First-principles data

According to r2SCAN+rVV10, Cd5O2(OH)6 (space group R-3m) has a net magnetic moment of 0.00 μB per atom.
According to r2SCAN meta-GGA, Na2MoO4 (space group Fddd) has a net magnetic moment of 0.00 μB per atom.
According to r2SCAN+rVV10, AgZnBr3 (space group C222) has a net magnetic moment of 0.00 μB per atom.
According to r2SCAN meta-GGA, Ni21Sn2P6 (space group #225) has a net magnetic moment of 0.00 μB per atom.
According to r2SCAN+rVV10, HfGeSe (space group #129) has a net magnetic moment of 0.00 μB per atom.
According to r2SCAN meta-GGA, Sc2Ni2Cl (space group #194) has a net magnetic moment of 0.00 μB per atom.
According to r2SCAN meta-GGA, Ba5Nb4O15 (space group P-3m1) has a net magnetic moment of 0.00 μB per atom.
At the r2SCAN meta-GGA level, IrCu8 (space group P-31m) shows a net magnetic moment of 0.00 μB per atom.